Calculated properties

At the transition-state theory on rev-vdW-DF2//r2SCAN+rVV10 level, the reaction Ru(tmm)(CO)3 → Ru(tmm)(CO)2* + CO* (Ru(tmm)(CO)3 = tricarbonyl(trimethylenemethane)ruthenium) at a full inhibitor layer of dichlorodimethylsilane (bound by SiMe2Cl2 → SiC2H5Cl2* + ½ H2; 2.5 per nm²), less one molecule per cell, on bare (0001) face of ruthenium (1.57 nm² cell, gas at 10 Pa) (remark: not checked against measurements; the inhibitors move aside, over an unknown barrier; with estimated vibrations) shows a log10(k_rev/s⁻¹) at 250 °C of 11.8 and a log10 of the reactive sticking probability at 250 °C of 0.0.
At the transition-state theory on rev-vdW-DF2//r2SCAN+rVV10 level, the reaction F* + Hf(NMe2)4 → NMe2* + HfF(NMe2)3 (Hf(NMe2)4 = tetrakis(dimethylamido)hafnium) on (111) face of TiN with a complete fluorine adlayer in the bulk-continuation nitrogen sites (0.93 nm² cell, gas at 10 Pa) (remark: this method missed its lab check on sticking probabilities; crowded by its periodic images; the product isn't quite the equation's; the saddle may be that of another motion) shows a log10(k_rev/s⁻¹) at 250 °C of 10.5.
According to transition-state theory on r2SCAN+rVV10, the reaction O-H* + Hf(OiPr)4 → O-Hf(OiPr)3* + iPrOH (Hf(OiPr)4 = tetraisopropoxohafnium) at a full inhibitor layer of (dimethylamino)trimethylsilane (bound by SiMe3(NMe2) + H* → SiC3H9* + C2H7N; 2.5 per nm²) on OH-terminated amorphous HfO2 (6.7 OH nm⁻²) (1.19 nm² cell, gas at 10 Pa) (remark: not checked against measurements; a surface atom is drawn up, over an unknown barrier; from a constrained structure, not a true saddle; one patch of a glass that a learned potential made; the top may be a constrained point on the way into the layer; with estimated vibrations) has a log10(k_rev/s⁻¹) at 250 °C of 9.8 and a log10 of the reactive sticking probability at 250 °C of -11.2.
At the transition-state theory on r2SCAN+rVV10 level, the reaction MoCp2H2 → MoH(C5H5)2* + H* (MoCp2H2 = bis(cyclopentadienyl)dihydridomolybdenum) at a full inhibitor layer of aniline (bound by aniline → C6H6N* + ½ H2; 2.7 per nm²), less one molecule per cell, on bare W(110) (1.48 nm² cell, gas at 10 Pa) (remark: not checked against measurements; from a constrained structure, not a true saddle; other bonds change too; with estimated vibrations) shows a log10(k_rev/s⁻¹) at 250 °C of 9.7.
According to transition-state theory on r2SCAN+rVV10, the reaction Ru(acac)2(CO)2 → C12H13O6Ru* + H* (by C-H scission; Ru(acac)2(CO)2 = bis(acetylacetonato)dicarbonylruthenium) on bare (110) face of molybdenum (1.54 nm² cell, gas at 10 Pa) (remark: this method missed its lab check on sticking probabilities; a lower path may exist; with estimated vibrations) has a log10(k_rev/s⁻¹) at 250 °C of -2.8 and a log10 of the reactive sticking probability at 250 °C of 0.0.
According to transition-state theory on rev-vdW-DF2//r2SCAN+rVV10, the reaction [C4H9S]* + Hf(NMe2)4 → NMe2* + [C4H9S]Hf(NMe2)3* (Hf(NMe2)4 = tetrakis(dimethylamido)hafnium) at a full inhibitor layer of butanethiol (bound by BuSH → C4H9S* + ½ H2; 5.9 per nm²) on bare Cu(100) (1.01 nm² cell, gas at 10 Pa) (remark: not checked against measurements; a higher saddle may lie on the way; a product has no bond to the surface, and might desorb; a surface atom is drawn up, over an unknown barrier; an inhibitor lifts off the surface, over an unknown barrier; from a constrained structure, not a true saddle; includes a rearrangement of the surface; the top may be a constrained point on the way into the layer; with estimated vibrations) has a log10(k_rev/s⁻¹) at 250 °C of 7.6.